DFT-PBEsol predicts that Rh4Co4Hg4Al3Ga (P-43m) has a net moment of 0.05 μB per atom.
AM05 gives In2Al4As5Sb (P3m1) a theoretical band gap of 0.29 eV.